Simulation summary

## a-InGaZnO4 obtained at a quenching rate of 270 K ps⁻¹, O atom (bonded to 1 In, 1 Ga and 2 Zn; 3.78 Å from the defect) at an O vacancy (charge 0; the missing O was bonded to 1 In and 2 Ga; nearest metals Ga at 1.7 Å, In at 2.0 Å, Ga at 2.1 Å, Ga at 3.0 Å and Zn at 3.3 Å)
r2SCAN meta-GGA results
remark: not checked against measurements; a learned potential made the glass; with the core hole its sign may differ
initial-state O 1s binding energy relative to the average for oxygen in the defect-free film: 0.40 eV
initial-state oxygen 1s core-electron binding energy minus that of the same atom without the defect: -0.36 eV